Task: estimate the BLYP result for platinum incorporated on the palladium sublattice in Co<sub>5</sub>Pd (P-3m1, #164) (doped with 25% platinum).
Answer: near-Fermi-level density of states (DOS, window half-width ≈ 0.4 eV) 1.001 states/eV per atom, spin polarization P close to the Fermi level -51.13 %, total spin magnetic moment of the cell 33.17 μ_B and maximum local spin moment 1.733 μ_B

Q: What does DFT-PBEsol give for neutral antisite aluminum on the molybdenum sublattice (next to 4 Al, 2 Cu and 8 Mo) in Mo<sub>5</sub>CuAl<sub>2</sub> (P-4m2, #115) (supercell of 32 atoms)?
A: The near-Fermi-level density of states (DOS, window half-width ≈ 0.4 eV) is 0.608 states/eV per atom.

Q: What does r2SCAN+SOC give for chromium incorporated on the niobium sublattice in MAX-phase Nb<sub>2</sub>GaC (1/16 substitution)?
A: The near-Fermi-level density of states (DOS, window half-width ≈ 0.4 eV) is 0.422 states/eV per atom.

Task: estimate the DFT-PBEsol result for a neutral Hf-on-Fe antisite (site 2 of 2) in HfFe6Ga6 (Immm) (26-atom cell).
Answer: near-Fermi-level density of states (DOS, window half-width ≈ 0.4 eV) 0.606 states/eV per atom, spin polarization P close to the Fermi level -24.43 %, total spin magnetic moment of the cell 17.89 μ_B and maximum local spin moment 1.928 μ_B

Task: estimate the DFT-PBEsol result for Te substituting for Se (site 1 of 3) in Cr7Se8 (C2/m) (1 in 16).
Answer: near-Fermi-level density of states (DOS, window half-width ≈ 0.4 eV) 0.616 states/eV per atom, spin polarization P close to the Fermi level 7.43 %, total spin magnetic moment of the cell 7.302 μ_B and maximum local spin moment 3.037 μ_B

Q: What does revTPSS give for Nb6FeRu (Pm-3)?
A: The near-Fermi-level density of states (DOS, window half-width ≈ 0.4 eV) is 0.830 states/eV per atom.

Task: estimate the DFT-PBEsol result for Zr substituting for Hf in Mg2HfIn (P4/mmm) (1 in 8).
Answer: near-Fermi-level density of states (DOS, window half-width ≈ 0.4 eV) 0.453 states/eV per atom

Q: What does HISS give for oxygen incorporated on the nitrogen sublattice in HfTi<sub>3</sub>C<sub>2</sub>N<sub>2</sub> (R-3m, #166) (1/8 substitution)?
A: The near-Fermi-level density of states (DOS, window half-width ≈ 0.4 eV) is 0.253 states/eV per atom.

Task: estimate the r2SCAN+SOC result for S substituting for P (next to 3 B) in InBP2 (R3m) (25% S).
Answer: near-Fermi-level density of states (DOS, window half-width ≈ 0.4 eV) 0.214 states/eV per atom

Q: What does optPBE-vdW give for a neutral Ti vacancy in Ti2MnFe (Fm-3m) (32-atom cell)?
A: The near-Fermi-level density of states (DOS, window half-width ≈ 0.4 eV) is 0.865 states/eV per atom, the spin polarization P close to the Fermi level is -26.01 %, the total spin magnetic moment of the cell is 9.289 μ_B and the maximum local spin moment is 2.051 μ_B.

Task: estimate the DFT-HSE06 result for Ta<sub>9</sub>Re<sub>2</sub>Si<sub>16</sub> (P1, #1) (two solute atoms far from each other).
Answer: near-Fermi-level density of states (DOS, window half-width ≈ 0.4 eV) 0.300 states/eV per atom

Q: What does vdW-DF3-opt2 give for calcium incorporated on the lanthanum sublattice in La<sub>2</sub>Cu<sub>2</sub>O<sub>5</sub> (Pbam, #55) (1/8 substitution)?
A: The near-Fermi-level density of states (DOS, window half-width ≈ 0.4 eV) is 0.235 states/eV per atom.

Task: estimate the SG4 result for Ag substituting for Ni in BaNi2Ge (R-3m) (1 in 16).
Answer: near-Fermi-level density of states (DOS, window half-width ≈ 0.4 eV) 0.707 states/eV per atom

Q: What does r2SCAN+rVV10 give for ordered SnS<sub>1.5</sub>Te<sub>0.5</sub> (Pm, #6)?
A: The near-Fermi-level density of states (DOS, window half-width ≈ 0.4 eV) is 0.152 states/eV per atom.

Q: What does DFT-HSE06 give for Cd substituting for Ag (site 1 of 3) in SrMg2Ag9 (C2/m) (1 in 27)?
A: The near-Fermi-level density of states (DOS, window half-width ≈ 0.4 eV) is 0.290 states/eV per atom.

Task: estimate the DFT-HSE06 result for In<sub>5</sub>Bi<sub>2</sub>Te (Fmm2, #42).
Answer: near-Fermi-level density of states (DOS, window half-width ≈ 0.4 eV) 0.389 states/eV per atom